First-principles data

Crystal; Space group; Theory; Electron effective mass m* [mₑ]
KBa2O6I; R-3, No. 148; GAM; 0.62
C10H10I4N2Pt; C2/m, No. 12; mBEEF; 3.71
NaSeO4; P-1, No. 2; r²SCAN; 1.04
BeHgZn2Te4; R3m, No. 160; r²SCAN; 0.10